First-principles data

With rev-vdW-DF2, we obtain for Ag₅FCl₄ (I4/mmm) a m_h* (harmonic average over directions) of 2.118 m0.

Calculations on arsenous iodide (R3̄) (ε_[11̄00] = +1%, uniaxial) with r2SCAN+D3(BJ) (remark: doubtful) yield a m_h* (harmonic average over directions) of 1.431 m0.

Calculations on In4Al2P5Sb (Pm) with PBE+D3(BJ) (remark: doubtful: the gap is so narrow that the bands may be inverted) yield a m_h* (harmonic average over directions) of 0.165 m0.

With PBE, we obtain for Sc3InN4 (P-43m) (+0.5% biaxial strain in the (111) plane) (remark: doubtful) a m_h* (harmonic average over directions) of 3.583 m0.

With PBE, we obtain for a 2D slab of In₂SeS a m_h* (harmonic average over directions) of 3.981 m0.

With SCAN, we obtain for zirconium(IV) silicate (F4̄3m) (remark: doubtful) a m_h* (harmonic average over directions) of 2.152 m0.

With TASK, we obtain for Ge₃SiO₈ (Cmmm) ((001) plane strained biaxially by +1.5%) a m_h* (harmonic average over directions) of 1.340 m0.

With PBE, we obtain for Ba₂SrSn₃O₉ (P4/mmm) (remark: doubtful) a m_h* (harmonic average over directions) of 1.080 m0.